Calculated properties

hexagonal Zn₃AuPtIrZr₃ (space group P6̄), 193Ir Mössbauer spectroscopy
functional: r²SCAN
Ir Mössbauer isomer shift with respect to iridium metal: 1.97 mm/s

monoclinic IrBr₃Cl (space group Cc), 193Ir Mössbauer spectroscopy
functional: r2SCAN+rVV10
Ir Mössbauer isomer shift with respect to iridium metal: -1.09 mm/s

tetragonal PdIrNi₂ (space group P4/mmm), 193Ir Mössbauer spectroscopy
functional: r²SCAN
Ir Mössbauer isomer shift with respect to iridium metal: 0.68 mm/s

cubic IrCaF₆ (space group Fm3̄m), 193Ir Mössbauer spectroscopy
functional: r²SCAN
Ir Mössbauer isomer shift with respect to iridium metal: -1.78 mm/s